DFT results

r2SCAN predicts that the B1 Co2 Mn1 (001) surface (Immm, #71) has a surface energy σ of 1.91 J m-2. r2SCAN+rVV10 predicts that Rh2 S6 Si1 Zn1 (Cm, #8) has a calculated band gap of 1.06 eV. r2SCAN+U predicts that O6 Ru2 W1 (P2<sub>1</sub>/c, #14) has a magnetization M of 0.00 Bohr magnetons per atom. r2SCAN+U predicts that Fe22 O40 Zn7 (P1, #1) has a magnetization M of 1.16 Bohr magnetons per atom. PBEsol gives Cr5Sn (P-3m1) a density of 8.14 g/cc, a signed distance to the hull of all other phases (positive above) of 196 meV per atom and an electronic density of states at the Fermi level N(E<sub>F</sub>) of 0.43 per eV per atom. r2SCAN predicts that Co3 N5 W1 (I4/mmm, #139) has a calculated band gap of 0.00 eV. r2SCAN+rVV10 predicts that the (0001) surface of Cu2ReCl6 (P-3) has a surface energy σ of 0.14 J m-2. r2SCAN predicts that Mn1 O3 Sr2 (Pnma, #62) has a bulk modulus B<sub>0</sub> of 87 GPa. r2SCAN gives ordered In<sub>0.8</sub>Al<sub>0.2</sub>N (P2<sub>1</sub>, #4) a density of 6.43 g/cc, a signed distance to the hull of all other phases (positive above) of 16 meV per atom and a cohesive energy of 4.10 eV atom⁻¹. r2SCAN+rVV10 gives Br1 Gd1 H1 (R3m, #160) a maximum on-site magnetic moment of 7.04 μ_B, a μ_0M_s of 0.00 T, a magnitude of the spin polarization at the Fermi level of 0.00 % and a lowest energy among non-FM spin configurations, referenced to FM of -6 meV per magnetic atom. r2SCAN predicts that Nb2 O5 Ru1 (Imm2, #44) has a volume of 14.7 Å³/atom. PBEsol+DMFT at 600 K with a fixed double counting gives Fe1 Zr2 (I4/mcm, #140) (double counting: fixed, bands: pbesol, kelvin: 600) a proportion of states on the magnetic ions at the poorer edge of the DMFT band gap, defined as 0 if the gap is absent or set by a broad band of 0.00 %.